Simulation summary

[r2SCAN] AuBaP (space group P3̄m1), neutral missing P atom (VP), 54 atoms per supercell: average nearest-neighbor outward relaxation at the defect site = 0.226 angstrom, max. displacement of host atoms = 0.226 angstrom
[r2SCAN] Li₅Tl₂ (space group R3̄m), neutral missing Li atom (VLi) (site 1 of 3), 28 atoms per supercell: average nearest-neighbor outward relaxation at the defect site = -0.032 angstrom, max. displacement of host atoms = 0.147 angstrom
[r2SCAN] Ca₄LaSr₂ (space group P3m1), neutral missing Ca atom (VCa) (next to 6 Ca and 6 Sr), 28 atoms per supercell: average nearest-neighbor outward relaxation at the defect site = -0.026 angstrom, max. displacement of host atoms = 0.073 angstrom
[r2SCAN] Cd₃Hg₃Se₈Zn₂ (space group Cmm2), neutral missing Se atom (VSe) (next to 3 Hg and 1 Zn), 32 atoms per supercell: average nearest-neighbor outward relaxation at the defect site = -0.332 angstrom, max. displacement of host atoms = 0.919 angstrom
[r2SCAN] ordered Hg₀.₃₇₅Zn₀.₆₂₅S (space group Pm), neutral missing Hg atom (VHg) (site 3 of 3), 32 atoms per supercell: average nearest-neighbor outward relaxation at the defect site = -0.113 angstrom, max. displacement of host atoms = 0.236 angstrom
[r2SCAN] As₄GaIn₇P₄ (space group Pmm2), neutral In antisite on the P site (InP) (next to 1 Ga and 3 In), 32 atoms per supercell: average nearest-neighbor outward relaxation at the defect site = 0.160 angstrom, max. displacement of host atoms = 0.252 angstrom
[PBEsol] Co₄Ni₈Y (space group C2/m), neutral Co antisite on the Ni site (CoNi) (10-fold site), 26 atoms per supercell: average nearest-neighbor outward relaxation at the defect site = -0.007 angstrom, max. displacement of host atoms = 0.025 angstrom
[r2SCAN] OSc₆ (space group P3̄1m), neutral missing O atom (VO), 28 atoms per supercell: average nearest-neighbor outward relaxation at the defect site = 0.075 angstrom, max. displacement of host atoms = 0.098 angstrom
[HSE06] GaNbO₄ (gallium orthoniobate) (space group I4₁md), neutral missing Ga atom (VGa), 36 atoms per supercell: average nearest-neighbor outward relaxation at the defect site = 0.181 angstrom, max. displacement of host atoms = 0.431 angstrom
[r2SCAN] BiSc₂Se (space group R3m), neutral missing Se atom (VSe), 28 atoms per supercell: average nearest-neighbor outward relaxation at the defect site = 0.032 angstrom, max. displacement of host atoms = 0.084 angstrom
[r2SCAN] C₇Hf₆Nb (space group R3̄m), neutral missing C atom (VC) (site 3 of 4), 42 atoms per supercell: average nearest-neighbor outward relaxation at the defect site = 0.100 angstrom, max. displacement of host atoms = 0.104 angstrom
[r2SCAN] Ir5Ge7 (space group I4mm), neutral Ge vacancy (5-fold site), 36-atom cell: average nearest-neighbor outward relaxation at the defect site = 0.064 angstrom, max. displacement of host atoms = 0.238 angstrom
[r2SCAN] double perovskite CrMn₂O₆Sb, neutral missing Mn atom (VMn), 40 atoms per supercell (remark: not the ground state): average nearest-neighbor outward relaxation at the defect site = 0.108 angstrom, max. displacement of host atoms = 0.465 angstrom
[r2SCAN] Cd₂GeSe₄ (space group I4̄), neutral Cd antisite on the Ge site (CdGe), 35 atoms per supercell: average nearest-neighbor outward relaxation at the defect site = 0.242 angstrom, max. displacement of host atoms = 0.243 angstrom
[r2SCAN] BiCa₄OPt (space group I4mm), neutral Ca antisite on the Bi site (CaBi), 35 atoms per supercell: average nearest-neighbor outward relaxation at the defect site = 0.311 angstrom, max. displacement of host atoms = 0.519 angstrom
[r2SCAN] AuLa₂Pt₂ (space group P4/mbm), neutral Au antisite on the La site (AuLa), 30 atoms per supercell: average nearest-neighbor outward relaxation at the defect site = -0.145 angstrom, max. displacement of host atoms = 0.206 angstrom